First-principles data

ZnO, Si-Na pair (SiZn–NaZn), charge +1, atom: Na with 4 O at 2.16 to 2.26 Å, part of the defect / PBEsol ΔSCF on r2SCAN geometries (remark: such values missed their lab check, which had only other elements) / Na 1s core-level shift with respect to Na_Zn in the -1 charge state 1.02 eV
Si, Na-Ga pair (Na_i–Ga_Si), charge 0, atom: Na with 1 Ga at 2.50 Å and 9 Si at 2.53 to 2.79 Å, part of the defect / PBEsol ΔSCF on r2SCAN geometries (remark: such values missed their lab check, which had only other elements; one k-point can split like atoms by about 0.3 eV) / Na 1s core-level binding energy shift relative to interstitial Na in charge state +1 -0.48 eV